{"compound": "hydroxylated h-La2O3(0001) with 10.0 OH nm⁻²", "system": "surface O atom (bonded to H and 2 La, and to Al of the adsorbate; 0.2 Å above the adsorbate-free surface's top heavy atom) beside the adsorbed product of the step O-H* + AlMe3 → O-AlMe2* + CH4, coverage 0.83 per nm²", "method": "HSE06 ΔSCF on r²SCAN+rVV10 geometries", "remark": "its lab check passed, but had no case like this; one of several forms of this termination; the surface is metastable, as it has a lower form; the substrate's O line converged slowly; the product may have lower forms; a little less sure, as it converged slowly", "O 1s binding energy shift relative to the substrate peak [eV]": 3.41}
{"compound": "amorphous In-Ga-Zn oxide (In:Ga:Zn = 10:1:1)", "system": "O atom (of a hydroxyl; neighbours In at 2.10 Å (which has 6 O), In at 2.26 Å (6 O), In at 2.32 Å (5 O); H at 0.975 Å; 0.98 Å from the defect) at two interstitial H from a split H2 (charge 0; as one H on metal and a hydroxyl; the metals nearest to either H are In at 1.9 Å, In at 2.0 Å, In at 2.5 Å, In at 2.6 Å and In at 2.7 Å)", "method": "r²SCAN ΔSCF", "remark": "a learned potential made the glass", "O 1s chemical shift in binding energy, referenced to the average of all O sites in the defect-free film [eV]": 1.73}
{"compound": "Pt(111)-electrode/monoclinic HfO2(010)/Pt(111)-electrode structure", "system": "O atom (bonded to 4 Hf at 2.09 to 2.69 Å; 2.5 Å from the defect's centre; 4.3 Å into the monoclinic HfO2(010) from the electrode's outer plane) at interstitial F (1.9 Å into the monoclinic HfO2(010) from the electrode's outer plane) in a stack", "method": "PBEsol ΔSCF on r²SCAN geometries", "remark": "atoms' shifts narrowly missed their lab check; one small model of the interface", "O 1s chemical shift relative to the same atom in the absence of the defect [eV]": -0.24, "O 1s ΔBE, initial-state part (with defect minus without, same atom) [eV]": -0.35, "core-hole screening contribution to the O 1s shift with respect to the same atom in the absence of the defect [eV]": 0.11}
{"compound": "amorphous HfO2 with 6.7 F per nm²", "system": "O atom (bonded to H and C, and to Hf of the surface; donating an H bond to F) of intact adsorbed EtOH, coverage 0.84 per nm²", "method": "PBEsol ΔSCF on r²SCAN+rVV10 geometries", "remark": "not checked against measurements; one small patch, and a learned potential made the glass; the surface is metastable, as it has a lower form; a bond of the surface opens", "core-level O 1s binding-energy shift relative to O bonded to H and C in gaseous EtOH [eV]": 0.41}